Crystal & System & Method & Remark & Result \\
\hline
Al₂Cl₆/Cu(111), clean surface & associative (non-dissociative) adsorption at 1.14 nm⁻² & vdW-DF2 & partly dissociated, with a bond stretched by over 18%; at best metastable, as a reacted form is lower in r2SCAN+rVV10 & shortest adsorbate–surface Al–Cu distance 2.69 Å \\
AlCl₃(ads) on θ-CuAl₂(001) (Al-term., 21.9 Cu/nm² preadsorbed) & simulation cell of 1.46 nm² in the surface plane & rev-vdW-DF2 & the surface itself rearranges; the layer rearranges into a lower form than its reference; an adsorbed state may be short-lived; the layer has a lower arrangement that the search missed; the layer is metastable & shortest Al-Cu distance (adsorbate Al, surface Cu) 2.47 Å; shortest Cl-Cu distance (adsorbate Cl, surface Cu) 2.36 Å; r_max(Al–Cl), adsorbate-internal bonds 2.24 Å \\